DFT results

HSE gives Ga-site Be paired with a N monovacancy (Be(Ga)–V(N)) in wurtzite gallium nitride (P6_3mc) (net spin moment: 0 μB for charge +2, 1 μB for charge +1) (remark: one charge is never the lowest (negative U); from an extrapolated curve; such barriers missed their lab check, and real ones can be far lower) a classical capture barrier from the configuration-coordinate curves (electron capture at charge +2) of 0.29 eV.